Calculations on interstitial O (O_{i}) in cubic In2O3 (minimum-energy configuration at every charge state) with HSE (remark: not checked against measurements) yield a change in formation energy at a hydrostatic volume change of -1.5% (charge +2, Fermi level at the valence band top) of 186 meV, a change in formation energy at a hydrostatic volume change of +1.5% (charge +2, Fermi level at the valence band top) of -182 meV, a change in formation energy at -2% biaxial strain in the (001) plane in the most favourable orientation (charge +2, Fermi level at the valence band top) of 165 meV, a change in formation energy at +2% biaxial strain in the (001) plane in the most favourable orientation (charge +2, Fermi level at the valence band top) of -346 meV, a change in formation energy at -1% strain under uniaxial stress along [110] in the most favourable orientation (charge +2, Fermi level at the valence band top) of 4 meV and a change in formation energy at +1% strain under uniaxial stress along [110] in the most favourable orientation (charge +2, Fermi level at the valence band top) of -74 meV.
Calculations on a Zr interstitial defect (Zr_{i}) in diamond cubic Si (charge +2, spin 1, about C3v symmetry, nucleus: Zr with 10 Si at 2.52 to 2.85 Å, part of the defect and with the most spin) with r2SCAN on HSE06 geometries (remark: hardly checked against measurements for such a metal; the orbital term is left out, and may be large; the isotropic part lacks core polarization; in a test radical the isotropic part was over 25% off the all-electron value) yield an axial ⁹¹Zr hyperfine coupling b (A∥ = a + 2b) of 2.10 MHz.
With HSE06 ΔSCF on r2SCAN+rVV10 geometries, we obtain for a surface Zn atom (bonded to 3 O, and to O of the adsorbate; 1.0 Å below the adsorbate-free surface's top heavy atom) beside reacted CO2 (turned into CHO3 (with OH from the slab, on In and Zn)) on non-crystalline InGaZnO4 carrying 6.9 OH per nm² of surface (surface concentration Γ = 0.86 nm⁻²) (remark: its lab check passed, but had no case like this; one small patch, and a learned potential made the glass; the surface is metastable, as it has a lower form; other products may be lower) a core-level Zn 2p3/2 binding-energy shift (relative to the substrate's own line) of 0.95 eV.
Calculations on the GeCl4/m-HfO2(-111) adsorption system, fluorinated surface with 18.3 fluorine atoms/nm² (0.76 intact molecules per nm²) with r2SCAN+rVV10 (remark: the surface is metastable, as it has a lower form) yield a deformation energy of the surface of 0.02 eV, a deformation energy of the adsorbate of 0.01 eV, an interaction energy of the deformed adsorbate and surface of -0.52 eV, a nonlocal dispersion term of the adsorption energy of -0.36 eV, a zero-point energy change on adsorption of 0.01 eV and a highest harmonic wavenumber of the adsorbate of 454 cm-1.
With TASK on r2SCAN+rVV10 geometries, we obtain for a shorted capacitor of wurtzite AlN (0001) between W(110) electrodes (12 cation planes thick, bcc W strained to fit the film, abrupt single-domain model) (remark: the same calculation in r2SCAN+rVV10 missed its lab check; includes any change in the interface's bonding) a change in the electron barrier on polarization switching (pointing away from the electrode minus toward it) of -0.91 eV.
Calculations on the fcc Cu(111) / 4 atomic planes of Mo2N (fcc metal with ordered N in half of its octahedral holes)(001) / fcc Cu(111) junction (listed from the bottom up, matched at 10:3:10 surface cells, strained by up to 2%, each crystal's close-packed rows turned from the last one's by 14° then 14°, the two leads twinned) with PBEsol + Landauer transport (remark: the same calculation in r2SCAN missed its lab check on sharp joins of pure metals; an idealized interface) yield a specific resistance of 2.43 fΩ m², a mean electron reflection probability of 73.0 % and a Landauer conductance per area of 0.3001 ×10¹⁵ S/m².
Calculations on Be-doped polar orthorhombic HfO2 (Pca2₁) with Be on 3.12% of cation sites and charge-compensating vacancies on 1.56% of O sites ((111) film, 0% epitaxial strain, one Hf31BeO63 SQS supercell) with r²SCAN (remark: not checked against measurements) yield a mean static permittivity (at fixed strain) of 21.6, a static permittivity normal to the film (at fixed strain) of 22.3, a mean optical permittivity of 4.63, a static permittivity along the long axis a (at fixed strain) of 18.9, a static permittivity along b (at fixed strain) of 23.4 and a static permittivity along the polar axis c (at fixed strain) of 22.4.
With GGA-PBEsol, we obtain for the [01-1] step (for a miscut toward (111)) on the (211) surface of Mo (Im-3m, #229) (unreconstructed, monatomic step, from vicinal (855), terrace width 11.7 Å) (remark: the same calculation in r2SCAN+rVV10 missed its lab check; depends on the convention for the terraces' area, here their perpendicular projection) a step formation energy per period of 344 meV and a step formation energy per length of 77.8 meV/Å.
With r2SCAN ΔSCF on r2SCAN+rVV10 geometries, we obtain for a Si atom (bonded to 2 Cl, and to 3 Ru of the surface) of intact adsorbed SiCl2 on Ru(0001) (clean surface) (surface concentration Γ = 0.99 nm⁻²) (remark: its lab check passed, but had no case like this; at best metastable, as a reacted form is lower) a core-level Si 2p3/2 binding energy (from the Fermi level, calibrated to one measured line) of 100.08 eV.
With r²SCAN, we obtain for a F interstitial defect (F_{i}) in TaSi2 (P6_222, #180) (energetically preferred site, F with 1 Si and 2 Ta neighbors, referenced to F2 gas) (remark: not checked against measurements) a solution energy (without zero-point energy) of 0.91 eV and a solution energy (with zero-point energy) of 0.95 eV.
With r²SCAN, we obtain for the vacancy–C complex (VN–CN) in beta-Si3N4 (P6_3/m, #176) (minimum-energy configuration at every charge state) (remark: not checked against measurements) a relaxation volume (charge -1, Fermi level at the valence band top) of 1.0 Å³ and a relaxation volume (charge -1, Fermi level at the conduction band bottom) of -1.3 Å³.
Calculations on a surface O atom (bonded to Si, and to Al of the adsorbate; 0.3 Å below the adsorbate-free surface's top heavy atom) beside the adsorbed product of the step O-AlMe(OiPr)* + H → O-Al(OiPr)* + CH4 (earlier: AlMe2(OiPr) monomer binds at O-H and loses Me as CH4) on α-cristobalite SiO2(101) with 4.9 single silanols per nm² (coverage 0.61 per nm²) with r2SCAN+rVV10 (remark: the product may have lower forms) yield a bond length O-Si of 1.59 Å and a bond length O-Al (to the adsorbate) of 1.73 Å.
With rev-vdW-DF2 with HSE06 band edges, we obtain for an As interstitial defect (As_{i}) in corundum-type Ga2O3 (μ_i = μ_i(pure element) for every species) (remark: a lower state may be missing; an unsure finite-size correction; not checked against measurements) a formation energy with Fermi level in mid gap of 3.11 eV and a most stable charge with Fermi level in mid gap of 3 e.
With PW6B95-D3(BJ)//ωB97X-D3(BJ), we obtain for the exchange reaction SiH2Cl2(g) + AlH3(g) → SiH3Cl(g) + AlH2Cl(g) (remark: not checked against measurements) a reaction enthalpy at 298 K of -69.7 kJ/mol.
Calculations on gaseous SnCl4(py)⁺ (doublet, in loosely held pieces, cation of: tetrachloro(pyridine)tin) with ωB97X-D3(BJ) (remark: DFT may falsely share the charge between the ion's pieces) yield a Hirshfeld charge on the Sn atom of 0.59 e, a least positive Hirshfeld charge on one Cl atom of -0.10 e, a most positive Hirshfeld charge on one Cl atom of -0.01 e, a Hirshfeld spin population on the Sn atom of 0.01, a lowest Hirshfeld spin population on one Cl atom of 0.00 and a highest Hirshfeld spin population on one Cl atom of 0.28.
Calculations on CO3²⁻ binding to [Al(H2O)6]³⁺ in water to give [Al(HCO3)(OH)(H2O)4]⁺ with release of H2O (ligand, in any protonation state: carbonate) with r2SCAN-D4/SMD//B3LYP-D4 with no outer waters (remark: the same calculation in ωB97M-V/SMD missed its lab check; the method's mean absolute error on like measurements is 8.8 log units) yield a log10 of the binding constant at 25 °C of 30.4.
Calculations on an O vacancy near the interface of SiO2 on Si0.75Ge0.25(001) strained to Si (0.7 Å into the amorphous SiO2 from interface 2, at a site bonded to 2 Si) with r²SCAN (remark: one site in one model; shallow levels aren't counted) yield a stable charge across the gap of Si0.75Ge0.25 of 0.00 e.
Calculations on the reaction AlI3* → AlI2* + I* on Cu(111) with rev-vdW-DF2 (remark: this method puts whole depositions too far uphill) yield a reaction energy (each species adsorbed separately) of 0.03 eV.
Calculations on P21/c Hf0.5Zr0.5O2 with 12.5% of the cations replaced by Dy, charge-balanced by O vacancies at 3.12% site concentration (stress-free, Hf14Zr14Dy4O62 SQS supercell, one configuration) with HSE (remark: not checked against measurements) yield a mean optical permittivity of 4.27.
With HSE06-D3(BJ)//r2SCAN+rVV10, we obtain for the reaction MoCl5 → MoCl4* + Cl* at a full inhibitor layer of ethanol (bound by EtOH + OH* → C2H5O* + H2O; 4.1 per nm²), less one molecule per cell, on non-crystalline TiO2 with 4.1 surface OH groups per square nanometer (cell footprint 1.46 nm²) (remark: not checked against measurements; one patch of a glass that a learned potential made) a reaction energy (from the separated reactants to the adsorbed products) of -2.23 eV.
With transition-state theory on r2SCAN+rVV10, we obtain for (cyclopentadienyl)trimethoxohafnium adsorbed on a full inhibitor layer of bis(dimethylamino)dimethylsilane (bound by SiMe2(NMe2)2 → SiC4H12N* + C2H6N*; 1.3 per nm²), less one molecule per cell, on bare W(110) (1.48 nm² cell, gas at 10 Pa) (remark: not checked against measurements; with estimated vibrations) a log10 of the equilibrium fractional coverage by the intact molecule, ignoring reactions (250 °C) of 0.0.
With ωB97X-D3(BJ), we obtain for gaseous BCl⁻ (doublet, anion of: boron monochloride) (remark: more diffuse functions might bind the anion more; the ion is at best metastable) a B-Cl distance of 1.890 Å.
Calculations on an O atom (bonded to 2 In and 1 Ga; 3.59 Å from the defect) at an O vacancy holding one H (charge -1; as H on metal; the missing O was bonded to 3 In; nearest metals Ga at 1.6 Å, In at 2.1 Å, In at 2.1 Å, In at 2.2 Å and In at 3.9 Å) in a-In–Ga–Zn–O with cation ratio In:Ga:Zn = 10:1:1 with HSE06 on r2SCAN geometries (remark: such values missed their lab check; a learned potential made the glass; it may ionize in a larger cell; metals trap two of the electrons, and in HSE06 such forms are almost never as stable as charge +1) yield a quadrupole coupling C_Q of ¹⁷O of 4.76 MHz.
Calculations on a metal-ferroelectric-metal stack of (001)-oriented P4mm BaTiO3 and Pt(001) electrodes at zero bias (21 cation planes thick, ending in TiO2, fcc Pt strained to fit the film, abrupt single-domain model) with HSE06 band edges on the r2SCAN+rVV10 line-up (remark: this method missed its lab check; carriers spilled into the film in r2SCAN+rVV10, so barriers and fields reflect a pinned band edge, not the interface) yield an electron barrier (interface that the polarization points away from) of 0.74 eV, an electron barrier (interface that the polarization points toward) of 0.13 eV, a hole barrier (interface that the polarization points away from) of 2.58 eV and a hole barrier (interface that the polarization points toward) of 3.19 eV.